Simulation summary

r2SCAN meta-GGA gives F$_{6}$MgRu (P-31c) a Ru 4d orbital occupancy per atom of 5.5, a VBM-referenced center of mass of the occupied Ru 4d partial DOS of -4.06 eV, a F 2p orbital occupancy per atom of 5.6 and a VBM-referenced center of mass of the occupied F 2p partial DOS of -4.89 eV. r2SCAN meta-GGA gives Ni$_{8}$Sc$_{3}$Sn (P3m1) a Sc 3d orbital occupancy per atom of 2.0, an E$_{F}$-referenced center of mass of the occupied Sc 3d partial DOS of -2.43 eV, a Ni 3d orbital occupancy per atom of 8.9, an E$_{F}$-referenced center of mass of the occupied Ni 3d partial DOS of -2.05 eV, a Sn 5s orbital occupancy per atom of 1.4 and an E$_{F}$-referenced center of mass of the occupied Sn 5s partial DOS of -8.55 eV. r2SCAN meta-GGA gives B$_{2}$BaGeS$_{6}$ (P1) a S 3p orbital occupancy per atom of 4.5 and a VBM-referenced center of mass of the occupied S 3p partial DOS of -2.51 eV. r2SCAN meta-GGA predicts that Ca3Mg2Ga4 (C2/m) has a Ga 4s orbital occupancy per atom of 1.4, an E$_{F}$-referenced center of mass of the occupied Ga 4s partial DOS of -6.19 eV, a Ga 4p orbital occupancy per atom of 3.1 and an E$_{F}$-referenced center of mass of the occupied Ga 4p partial DOS of -1.84 eV. r2SCAN+rVV10 gives Al$_{2}$Br$_{8}$RbTl (R-3) a Rb 4p orbital occupancy per atom of 6.0, a VBM-referenced center of mass of the occupied Rb 4p partial DOS of -9.34 eV, a Tl 6s orbital occupancy per atom of 2.0, a VBM-referenced center of mass of the occupied Tl 6s partial DOS of -3.08 eV, a Tl 6p orbital occupancy per atom of 0.7 and an Al 3p orbital occupancy per atom of 1.6. r2SCAN+U predicts that Ag2CuBrCl3 (R-3m) has a Cl 3p orbital occupancy per atom of 5.6 and an E$_{F}$-referenced center of mass of the occupied Cl 3p partial DOS of -3.00 eV. r2SCAN meta-GGA predicts that Ba$_{3}$O$_{6}$Y$_{2}$ (I4/mmm) has a Ba 5p orbital occupancy per atom of 5.9, a VBM-referenced center of mass of the occupied Ba 5p partial DOS of -11.08 eV, an Y 4d orbital occupancy per atom of 1.4, a VBM-referenced center of mass of the occupied Y 4d partial DOS of -1.81 eV, an O 2p orbital occupancy per atom of 5.2 and a VBM-referenced center of mass of the occupied O 2p partial DOS of -1.27 eV. r2SCAN meta-GGA predicts that BaUTiO6 (P21/c) has a Ba 5p orbital occupancy per atom of 5.9, a VBM-referenced center of mass of the occupied Ba 5p partial DOS of -10.50 eV, a U 6d orbital occupancy per atom of 1.7, a VBM-referenced center of mass of the occupied U 6d partial DOS of -3.46 eV, a U 5f orbital occupancy per atom of 2.5 and a VBM-referenced center of mass of the occupied U 5f partial DOS of -1.93 eV.